DFT results

1. the reaction CH3OH* → CH3O* + H* on Ru(0001) precovered with 1.9 (EtCp) per nm², 1.59 nm² cell: harmonic transition-state theory on optB88-vdW//rev-vdW-DF2 (remark: the same calculation in rev-vdW-DF2 missed its lab check on clean surfaces' barriers; any barrier to entering the layer is left out) log10 of the reactive sticking coefficient at 300 °C, neglecting site blocking by the layer -2.3